{"formula": "bare TiN(100)", "case": "bis(acetylacetonato)dioxomolybdenum adsorbed on a full inhibitor layer of butanethiol (bound by BuSH → C4H9S* + ½ H2; 5.6 per nm²), 1.78 nm² cell, gas at 10 Pa", "xc": "transition-state theory on r2SCAN+rVV10", "remark": "not checked against measurements; its electronic state is in doubt; the reference layer relaxed to a lower form; with estimated vibrations", "log10 of the equilibrium fractional coverage by the intact molecule, ignoring reactions (250 °C)": -9.6}
{"formula": "bare Ru(0001)", "case": "HfCl4 adsorbed on a full inhibitor layer of octylphosphonic acid (bound by OctPO3H2 → PC8H18O3* + ½ H2; 5.7 per nm²), 1.57 nm² cell, gas at 10 Pa", "xc": "transition-state theory on rev-vdW-DF2//r2SCAN+rVV10", "remark": "not checked against measurements; with estimated vibrations", "log10 of the equilibrium fractional coverage by the intact molecule, ignoring reactions (250 °C)": -10.4}
{"formula": "amorphous Si3N4 with 4.3 NH2 and 4.3 NH per nm²", "case": "dicobalt hexacarbonyl tert-butylacetylene adsorbed, 1.16 nm² cell, gas at 10 Pa", "xc": "transition-state theory on r2SCAN+rVV10", "remark": "not checked against measurements; a lower, reacted state exists; one patch of a glass that a learned potential made; the slab has a lower form", "log10 of the equilibrium fractional coverage by the intact molecule, ignoring reactions (250 °C)": -6.3}
{"formula": "OH-terminated amorphous SiO2 (4.1 OH nm⁻²)", "case": "H2O adsorbed on a full inhibitor layer of CF3COOH (bound by CF3COOH + OH* → C2O2F3* + H2O; 3.4 per nm²), supercell area 1.45 nm², p_gas = 10 Pa", "xc": "transition-state theory on optB88-vdW//r2SCAN+rVV10", "remark": "r2SCAN+rVV10 missed its lab check on layers' densities and losses; one patch of a glass that a learned potential made; the slab has a lower form", "log10 of the equilibrium fractional coverage by the intact molecule, ignoring reactions (250 °C)": -6.6}
{"formula": "clean platinum (111) surface", "case": "MoCl5 adsorbed on a full inhibitor layer of butanal (bound by butanal → C4H7O* + ½ H2; 5.4 per nm²), less one molecule per cell,, supercell area 1.67 nm², p_gas = 10 Pa", "xc": "transition-state theory on rev-vdW-DF2//r2SCAN+rVV10", "remark": "not checked against measurements; it binds more strongly between the inhibitors; rates may be too high at low temperature; the adsorbed precursor is ionized, so this holds only at about one per cell; the reference layer relaxed to a lower form; with estimated vibrations", "log10 of the equilibrium fractional coverage by the intact molecule, ignoring reactions (400 °C)": -8.0}
{"formula": "OH-terminated amorphous HfO2 (6.7 OH nm⁻²)", "case": "HfCl4 adsorbed on a full inhibitor layer of pivalic acid (bound by tBuCOOH + OH* → C5H9O2* + H2O; 3.3 per nm²), less one molecule per cell,, supercell area 1.19 nm², p_gas = 10 Pa", "xc": "transition-state theory on optB88-vdW//r2SCAN+rVV10", "remark": "not checked against measurements; one patch of a glass that a learned potential made; with estimated vibrations", "log10 of the equilibrium fractional coverage by the intact molecule, ignoring reactions (250 °C)": 0.0}
{"formula": "clean tungsten (110) surface", "case": "H2O adsorbed on a full inhibitor layer of pyrrole (bound by pyrrole → C4H4N* + ½ H2; 4.7 per nm²), supercell area 1.48 nm², p_gas = 10 Pa", "xc": "transition-state theory on optB88-vdW//r2SCAN+rVV10", "remark": "r2SCAN+rVV10 missed its lab check on layers' densities and losses", "log10 of the equilibrium fractional coverage by the intact molecule, ignoring reactions (250 °C)": -6.9}
{"formula": "amorphous MoO3 with 4.1 OH per nm² (a model of molybdenum's native oxide), carrying the product of O-H* + Ru(EtCp)(dmpd) → O-Ru(EtCp)* + Hdmpd", "case": "H2 adsorbed, supercell area 1.46 nm², p_gas = 10 Pa", "xc": "transition-state theory on r2SCAN+rVV10", "remark": "not checked against measurements; one patch of a glass that a learned potential made; the precursor's own reaction is doubtful", "log10 of the equilibrium fractional coverage by the intact molecule, ignoring reactions (250 °C)": -7.4}
{"formula": "clean copper (111) surface", "case": "tricarbonyl(1,3-cyclohexadiene)ruthenium adsorbed on a full inhibitor layer of pyridine (bound by pyridine → C5H4N* + ½ H2; 4.7 per nm²), less one molecule per cell,, supercell area 1.48 nm², p_gas = 10 Pa", "xc": "transition-state theory on optB88-vdW//r2SCAN+rVV10", "remark": "not checked against measurements; with estimated vibrations", "log10 of the equilibrium fractional coverage by the intact molecule, ignoring reactions (250 °C)": -6.8}
{"formula": "H–Si(110) (every top-layer Si singly H-terminated)", "case": "tricarbonyl(trimethylenemethane)ruthenium adsorbed, supercell area 1.25 nm², p_gas = 10 Pa", "xc": "transition-state theory on optB88-vdW//r2SCAN+rVV10", "remark": "not checked against measurements", "log10 of the equilibrium fractional coverage by the intact molecule, ignoring reactions (250 °C)": -8.8}
{"formula": "disordered RuO2 layer on Ru(0001), with 3.8 OH per nm² (a model of ruthenium's native oxide)", "case": "tetrakis(dimethylamido)hafnium adsorbed on a full inhibitor layer of pyridine (bound by pyridine → pyridine*; 1.9 per nm²), 1.57 nm² cell, gas at 10 Pa", "xc": "transition-state theory on optB88-vdW//r2SCAN+rVV10", "remark": "not checked against measurements; its electronic state is in doubt; one patch of a glass that a learned potential made; the reference layer relaxed to a lower form; with estimated vibrations", "log10 of the equilibrium fractional coverage by the intact molecule, ignoring reactions (250 °C)": -2.6}
{"formula": "OH/H-terminated Si0.5Ge0.5(100) (Si-OH and Ge-H on every dimer, alternating from side to side along the row)", "case": "tetrakis(dimethylamido)hafnium adsorbed on a full inhibitor layer of (dimethylamino)trimethylsilane (bound by SiMe3(NMe2) + H* → SiC3H9* + C2H7N; 3.3 per nm²), supercell area 1.22 nm², p_gas = 10 Pa", "xc": "transition-state theory on HSE06-D3(BJ)//r2SCAN+rVV10", "remark": "not checked against measurements; one random arrangement of the alloy; with estimated vibrations", "log10 of the equilibrium fractional coverage by the intact molecule, ignoring reactions (250 °C)": -10.1}
{"formula": "clean CoSi2(111) whose top three atomic planes are Si, Co and Si, in that order", "case": "Mo(CO)6 adsorbed, supercell area 1.10 nm², p_gas = 10 Pa", "xc": "transition-state theory on rev-vdW-DF2//r2SCAN+rVV10", "remark": "not checked against measurements; a lower, reacted state exists; includes a rearrangement of the surface; the adsorbed molecule has a nearly broken bond", "log10 of the equilibrium fractional coverage by the intact molecule, ignoring reactions (250 °C)": -12.5}
{"formula": "bare Ta(110)", "case": "(dimethylamino)trimethylsilane adsorbed, 1.23 nm² cell, gas at 10 Pa", "xc": "transition-state theory on rev-vdW-DF2//r2SCAN+rVV10", "remark": "this method missed its lab check on desorption", "log10 of the equilibrium fractional coverage by the intact molecule, ignoring reactions (250 °C)": -5.6}
{"formula": "F-terminated amorphous Al2O3 (7.2 F nm⁻²)", "case": "tetrakis(ethylmethylamido)hafnium adsorbed, supercell area 2.22 nm², p_gas = 10 Pa", "xc": "transition-state theory on r2SCAN+rVV10", "remark": "not checked against measurements; includes a rearrangement of the surface; one patch of a glass that a learned potential made; the slab has a lower form", "log10 of the equilibrium fractional coverage by the intact molecule, ignoring reactions (250 °C)": 0.0}
{"formula": "clean (010) surface of orthorhombic NiSi (Pnma, b < a and b < c)", "case": "tetrakis(dimethylamido)hafnium adsorbed on a full inhibitor layer of aniline (bound by aniline → C6H6N* + H*; 2.7 per nm²), less one molecule per cell,, supercell area 1.13 nm², p_gas = 10 Pa", "xc": "transition-state theory on r2SCAN+rVV10", "remark": "not checked against measurements; the slab has a lower form; with estimated vibrations", "log10 of the equilibrium fractional coverage by the intact molecule, ignoring reactions (250 °C)": -5.0}